We ran r2SCAN+rVV10 on BaCu2S4Si in I222 and found that its magnetic moment is 0.00 μB per atom. We ran r2SCAN+D4 on joséite-B (Bi4STe2) and found that its magnetic moment is 0.00 μB per atom. When CoMgO6Sr3 in R-3c is calculated with r2SCAN+U, the magnetic moment is 0.00 μB per atom. We ran optB86b-vdW on yttrium oxychloride in R-3m and found that its magnetic moment is 0.00 μB per atom. We ran r2SCAN on yttrium fluoride in Cmcm and found that its magnetic moment is 0.00 μB per atom. When Co2Fe2Ir3Rh in P4/mmm is calculated with r2SCAN, the magnetic moment is 1.92 μB per atom. We ran r2SCAN+U on CoAlF6 in Cmm2 and found that its magnetic moment is 0.00 μB per atom. We ran r2SCAN+rVV10 on CuMn3RbTe4 in Imm2 (remark: the magnetic order is undecided) and found that its magnetic moment is 0.00 μB per atom.